Ni₂PuSi₂ [I4/mmm, #139]
functional: DFT (r2SCAN)
ħω_p: 3.67 eV
root-mean-square Fermi velocity: 2.78 ×10⁵ m/s
resistivity–mean free path product (ρλ): 11.2 ×10⁻¹⁶ Ω m²
smallest principal plasma frequency: 2.96 eV
maximum plasma frequency: 3.98 eV
ρ_0λ along the best axis: 9.72 ×10⁻¹⁶ Ω m²

Rh₃La₂Sb₂ [I2₁3, #199]
functional: DFT (r2SCAN)
K_0: 76 GPa